| Compound | System | Method | Remark | Result |
|---|---|---|---|---|
| bare Cu2O(111) | Hf atom (in C13H17HfO; bonded to O and 10 C, and to O of the surface) of reacted Hf(MeCp)2Me(OMe) (split into C13H17HfO (on O) and CH3 (on Cu)), coverage 0.81 per nm² | r2SCAN ΔSCF on r2SCAN+rVV10 geometries | not checked against measurements; another termination may be more stable; the surface is metastable, as it has a lower form; includes a rearrangement of the slab; other products may be lower; less sure, as electrons probably drifted into a level that the hole pulls down; less sure for a transition metal in a compound | core-level Hf 4f7/2 binding-energy shift (relative to Hf bonded to O and 11 C in gaseous Hf(MeCp)2Me(OMe)) 0.67 eV; final-state (screening) part of the Hf 4f7/2 shift (relative to Hf bonded to O and 11 C in gaseous Hf(MeCp)2Me(OMe)) -1.32 eV |
| a-HfO₂ (6.7 OH/nm²) | surface Hf atom (bonded to 6 O, and to C of the adsorbate; 3.8 Å below the adsorbate-free surface's top heavy atom) beside intact adsorbed CF2, coverage 0.84 per nm² | HSE06 ΔSCF on r2SCAN+rVV10 geometries | its lab check passed, but had no case like this; one small patch, and a learned potential made the glass; partly dissociated, with a bond stretched by over 18%; at best metastable, as a reacted form is lower; a bond of the surface opens; less sure for a transition metal in a compound | core-level Hf 4f7/2 binding-energy shift (relative to the substrate's own line) 0.00 eV |
| non-crystalline SiO₂ carrying 4.1 Si-CH₃ terminations per nm² of surface | Hf atom (bonded to 4 O, and to O of the surface) of intact adsorbed Hf(OEt)4, coverage 0.34 per nm² | r2SCAN ΔSCF on r2SCAN+rVV10 geometries | not checked against measurements; one small patch, and a learned potential made the glass; less sure for a transition metal in a compound | core-level Hf 4f7/2 binding-energy shift (relative to Hf bonded to 4 O in gaseous Hf(OEt)4) -0.73 eV; initial-state part of the Hf 4f7/2 shift (relative to Hf bonded to 4 O in gaseous Hf(OEt)4) -0.12 eV; final-state (screening) part of the Hf 4f7/2 shift (relative to Hf bonded to 4 O in gaseous Hf(OEt)4) -0.61 eV |